| Formula | System | Method | Remark | Final-state energy E_FS measured from the separated neutral dangling bond, gas-phase H₂ and hole at the top of the GaN valence band [eV] |
|---|---|---|---|---|
| near-interface N dangling bond back-bonded to three Ga for Si₃N₄ on polar GaN faces | 0.8 Å into the GaN from interface 2, the N face, (000-1), of GaN against Si3N4, total charge +1, reaction: N-H + H on an anion → bare N + H2 | HISS | one path at one site in one model; the end is hardly a minimum; a lower spin state wasn't relaxed; not checked against measurements | -0.46 |